Computed values

[HSE06 hybrid DFT] rutile stannic oxide, (100) in-plane biaxial strain of -2.25%: calculated band gap = 3.20 eV [measured: unstrained SnO2 (P42/mnm): band gap 3.5 eV (approximate)]